Task: estimate the r2SCAN+D3(BJ) result for Br2ICl in C2/m (-1.5% biaxial strain in the (001) plane).
Answer: cell volume per atom 33 Å3/atom

Q: What does DFT (PBEsol) give for Zn5Al3P4 in Cm?
A: The cell volume per atom is 16 Å3/atom.